HSE06 gives an added F atom (bonded to 2 Si at 1.67 to 2.02 Å with an angle of 134°; 1.9 Å into the amorphous SiO2 from the interface) at an O vacancy with added F (charge +1; 1.8 Å into the amorphous SiO2 from the interface) in a stack of SiO2/Si0.75Ge0.25(001) strained to Si (remark: one small model of the interface; the alloy is an ordered stand-in) a ground-state IAO charge of F of -0.48 e.